DFT results

[DFT-PBEsol] interstitial N at the Σ9 (221)[1-10] symmetric tilt grain boundary in CsCl-type RuAl, one solute atom per 0.80 nm² (remark: not checked against measurements): segregation energy of the most favorable segregation site, with respect to an interstitial site in bulk RuAl (negative for binding) = -0.68 eV
[DFT-r2SCAN] interstitial N at the coincidence interface of RuAl(110) with Si-terminated 3C-SiC(111), one solute atom per 1.64 nm², matched at 13:20 surface cells, rotated by 16.1°, SiC strained by 0.8% and -1.3% (remark: not checked against measurements; an idealized interface, with no sites tried inside the SiC): segregation energy of the most favorable segregation site, with respect to an interstitial site in bulk RuAl (negative for binding) = -1.43 eV
[RPBE] interstitial O at the metastable form of the coincidence interface of RuAl(110) with O-terminated α-quartz SiO2(0001), one solute atom per 1.26 nm², with SiO2 strained 1.1% and -1% to fit a 10:6 surface-cell match at 0° rotation (remark: not checked against measurements; an idealized interface, with no sites tried inside the SiO2; the partner has distorted; the clean interface may be only metastable; the host has moments that may be an artifact; the interface was relaxed in a higher electronic state): segregation energy of the most favorable segregation site, with respect to an interstitial site in bulk RuAl (negative for binding) = -2.79 eV
[DFT-r2SCAN] hydrogen incorporated interstitially at the coincidence phase boundary between (110)-oriented RuAl and (0001)-oriented titanium, 1.26 nm² of interface per solute atom, supercell with 10:18 surface cells, rotation angle 5.3°, in-plane strains in Ti of -2.2% and -4.2% (remark: not checked against measurements; an idealized interface, with no sites tried inside the Ti): segregation energy of the most favorable segregation site, with respect to an interstitial site in bulk RuAl (negative for binding) = -0.84 eV
[DFT-r2SCAN] interstitial O at the RuAl(110)/Ti-terminated TiN(111) interface, one solute atom per 1.64 nm², with TiN strained 1.7% and -1.2% to fit a 13:21 surface-cell match at 11.3° rotation (remark: not checked against measurements; an idealized interface, with no sites tried inside the TiN): segregation energy of the most favorable segregation site, with respect to an interstitial site in bulk RuAl (negative for binding) = -2.33 eV